Sb4Se3S3, atomically thin sheet; DFT-LDA (remark: doubtful: the cell and its end members may not have kept one structure); E_mix (reference: Sb2S3 and Sb2Se3 sheets of the same type) 6.787 meV atom⁻¹